At the r²SCAN+rVV10 level, ZrO2:Dy (Pca2₁, 18.8% cation-site substitution, 4.69% of O sites vacant for charge balance) (fully relaxed Zr26Dy6O61 supercell, one special quasi-random structure) (remark: the polar phase is strongly distorted; a more distorted form of the stress-free polar phase is lower) shows a Q_Bader(Dy), mean of 2.19 e, a Q_Bader(Zr), mean of 2.68 e and a Q_Bader(O), mean of -1.36 e.
According to r²SCAN+rVV10, Dy-doped monoclinic Hf0.5Zr0.5O2 (P21/c) with Dy on 6.25% of cation sites and charge-compensating vacancies on 1.56% of O sites (fully relaxed Hf15Zr15Dy2O63 supercell, one special quasi-random structure) has a Q_Bader(Dy), mean of 2.20 e, a Q_Bader(Hf), mean of 2.72 e, a Q_Bader(Zr), mean of 2.68 e and a Q_Bader(O), mean of -1.35 e.
According to r²SCAN+rVV10, t-HfO2:Dy (P42/nmc) with 12.5% Dy on the cation sublattice and 3.12% charge-compensating V_O on the O sublattice (fully relaxed Hf28Dy4O62 supercell, one special quasi-random structure) (remark: the tetragonal cell is distorted, and is tetragonal only on average) has a Q_Bader(Dy), mean of 2.22 e, a Q_Bader(Hf), mean of 2.73 e and a Q_Bader(O), mean of -1.38 e.